Task: estimate the WC result for In3Ga2AsSb4 in No. 160 (+1% biaxial strain in the (0001) plane, other dimensions held).
Answer: density of states within about 0.2 eV of the Fermi level 0.049 states/eV per atom, energy relative to the unstrained cell 2.156 meV/atom and mean in-plane stress, positive in tension 1.071 GPa

Q: What does DFT (PBEsol) give for BaLa4Y4 in I4/mmm?
A: The density of states within about 0.2 eV of the Fermi level is 1.516 states/eV per atom, the shear modulus (Hill average) is 19.64 GPa, the Young's modulus (Hill average) is 48.37 GPa, the elastic constant C11 is 61.06 GPa, the elastic constant C12 is 4.34 GPa and the elastic constant C13 is 22.81 GPa.

Task: estimate the HSE06 hybrid DFT result for UAuCu4 in No. 216.
Answer: density of states within about 0.2 eV of the Fermi level 1.096 states/eV per atom, spin polarisation near the Fermi level 61.30 % and largest spin moment on one atom 1.817 μB

Q: What does vdW-DF give for Al2RuCu2 in No. 139?
A: The density of states within about 0.2 eV of the Fermi level is 0.274 states/eV per atom.

Q: What does HSE12 give for PdAuSn6 in No. 148?
A: The density of states within about 0.2 eV of the Fermi level is 0.332 states/eV per atom.

Task: estimate the TM result for molybdenum mononitride in No. 194.
Answer: density of states within about 0.2 eV of the Fermi level 0.375 states/eV per atom

Task: estimate the OFR2 result for orthorhombic CuGeO3 in Pmma (remark: doubtful: the run may have ended in a false, metastable or unconverged electronic or spin state).
Answer: density of states within about 0.2 eV of the Fermi level 0.554 states/eV per atom and largest spin moment on one atom 0.000 μB

Q: What does DFT (PBEsol) give for LaZn2GaAl in No. 44 (+1% biaxial strain in the (001) plane, other dimensions held)?
A: The density of states within about 0.2 eV of the Fermi level is 0.298 states/eV per atom, the energy relative to the unstrained cell is 1.782 meV/atom and the mean in-plane stress, positive in tension is 1.710 GPa.

Q: What does DFT (PBEsol) give for Ti4NbN5 in No. 139?
A: The density of states within about 0.2 eV of the Fermi level is 0.407 states/eV per atom.

Q: What does optPBE-vdW give for Fe2AgAl3 in No. 123?
A: The density of states within about 0.2 eV of the Fermi level is 0.809 states/eV per atom, the spin polarisation near the Fermi level is -47.86 % and the largest spin moment on one atom is 0.369 μB.

Q: What does HSE06 hybrid DFT give for Ir4NiCu5 in No. 156?
A: The density of states within about 0.2 eV of the Fermi level is 0.449 states/eV per atom, the spin polarisation near the Fermi level is -13.65 % and the largest spin moment on one atom is 1.127 μB.

Task: estimate the v2-sregTM result for L12 VPt3 (at 1.5 GPa).
Answer: density of states within about 0.2 eV of the Fermi level 0.948 states/eV per atom, spin polarisation near the Fermi level 67.39 % and largest spin moment on one atom 1.434 μB
As measured, VPt3 (phase not stated) at ambient pressure has an ordered moment of 1 μB (for V, 1.7 K, atomically ordered).

Q: What does DFT (PBEsol) give for Y3Ni4Zn2 in No. 12 (on the lattice of Sc3Ni4Zn2)?
A: The density of states within about 0.2 eV of the Fermi level is 0.472 states/eV per atom.

Task: estimate the r2SCAN meta-GGA result for VIrCoSn in No. 216.
Answer: density of states within about 0.2 eV of the Fermi level 0.523 states/eV per atom, mean Fermi velocity 2.184 10⁵ m/s, spin polarisation near the Fermi level 99.97 % and largest spin moment on one atom 1.560 μB

Q: What does PBEsol+SOC give for Ni7Sn in No. 187 (-3.6% biaxial strain in the (0001) plane)?
A: The density of states within about 0.2 eV of the Fermi level is 1.482 states/eV per atom, the largest spin moment on one atom is 0.425 μB and the largest orbital moment on one atom, in size is 0.046 μB.

Q: What does r2SCAN meta-GGA give for TaWMo4CuIr in No. 25 (+1% biaxial strain in the (010) plane) (remark: doubtful: the average over energy may be far from the value at the Fermi level itself, and can even change the other way)?
A: The density of states within about 0.2 eV of the Fermi level is 1.091 states/eV per atom.

Task: estimate the WC result for T′-lanthanum cuprate in No. 139 (+3.6% shear strain between [001] and [110]).
Answer: density of states within about 0.2 eV of the Fermi level 0.149 states/eV per atom

Q: What does TM give for ScZrNi4Al2 in No. 187?
A: The density of states within about 0.2 eV of the Fermi level is 0.764 states/eV per atom.

Task: estimate the TASK result for Rb2AuNiF6 in No. 225 (on the lattice of Rb2AgNiF6).
Answer: density of states within about 0.2 eV of the Fermi level 0.157 states/eV per atom, spin polarisation near the Fermi level 99.98 % and largest spin moment on one atom 1.484 μB

Q: What does r2SCAN meta-GGA give for CdHgSeTe in No. 129?
A: The density of states within about 0.2 eV of the Fermi level is 0.423 states/eV per atom.

Task: estimate the MS0 result for Fe3C in P6322 (-2.25% biaxial strain in the (0001) plane, other dimensions held).
Answer: density of states within about 0.2 eV of the Fermi level 0.575 states/eV per atom, spin polarisation near the Fermi level -20.95 % and largest spin moment on one atom 2.103 μB

Task: estimate the SOGGA result for HfCuIr2Co2Al2 in No. 115.
Answer: density of states within about 0.2 eV of the Fermi level 0.383 states/eV per atom

Q: What does r2SCAN meta-GGA give for RuPd3Co2 in No. 156?
A: The density of states within about 0.2 eV of the Fermi level is 1.116 states/eV per atom, the spin polarisation near the Fermi level is -16.04 % and the largest spin moment on one atom is 2.102 μB.

Task: estimate the PBEsol+SOC result for CeRu2As2 in No. 139 (+1% biaxial strain in the (001) plane).
Answer: density of states within about 0.2 eV of the Fermi level 1.347 states/eV per atom, largest spin moment on one atom 0.460 μB and largest orbital moment on one atom, in size 0.383 μB

Q: What does DFT-LDA give for YScSe in No. 129 (+0.8% biaxial strain in the (001) plane)?
A: The density of states within about 0.2 eV of the Fermi level is 0.865 states/eV per atom.

Task: estimate the r2SCAN meta-GGA result for Nb4W2RuCu in No. 166.
Answer: density of states within about 0.2 eV of the Fermi level 0.559 states/eV per atom, shear modulus (Hill average) 83.02 GPa, Young's modulus (Hill average) 221.7 GPa, elastic constant C11 337.6 GPa, elastic constant C12 175.8 GPa and elastic constant C13 159.7 GPa

Q: What does DFT-LDA give for Sc4PtAu2Ga in No. 166?
A: The density of states within about 0.2 eV of the Fermi level is 0.727 states/eV per atom.

Task: estimate the DFT (PBEsol) result for Ba2IrAu in No. 160.
Answer: density of states within about 0.2 eV of the Fermi level 0.663 states/eV per atom and mean Fermi velocity 2.397 10⁵ m/s

Q: What does r2SCAN meta-GGA give for Mg2Sc6O in No. 225 (-2.4% biaxial strain in the (001) plane)?
A: The density of states within about 0.2 eV of the Fermi level is 0.978 states/eV per atom, the energy relative to the unstrained cell is 8.419 meV/atom and the mean in-plane stress, positive in tension is -2.827 GPa.

Q: What does SCAN give for NiRh2Ti3 in P-3m1 (on the lattice of NiRh2Al3)?
A: The density of states within about 0.2 eV of the Fermi level is 0.945 states/eV per atom.

Task: estimate the r2SCAN meta-GGA result for Nb2Ir2In in No. 127 (on the lattice of Nb2Co2In).
Answer: density of states within about 0.2 eV of the Fermi level 0.538 states/eV per atom

Q: What does MS2 give for La6InGa in No. 187 (at 3 GPa)?
A: The density of states within about 0.2 eV of the Fermi level is 1.147 states/eV per atom.